First-principles data

Mo3NbSe6Te2 [P3m1], +1.6% biaxial strain in the (0001) plane by v2-sregTM (remark: doubtful: the average over energy may be far from the value at the Fermi level itself, and can even change the other way) => average DOS within approximately ±0.4 eV of the Fermi level 0.252 states/eV per atom
CoRu3NbTi3 [Amm2] by r²SCAN => magnetic moment per atom 0.21 Bohr magnetons per atom